Simulation summary

Crystal, Space group, Method, Result
As2SeS2, R-3m, r2SCAN+rVV10, E_f -0.05 eV per atom
IrRuScSi, F-43m, r²SCAN, average Sc Bader charge 1.52 e; average Ru Bader charge -0.64 e; average Ir Bader charge -1.37 e; average Si Bader charge 0.48 e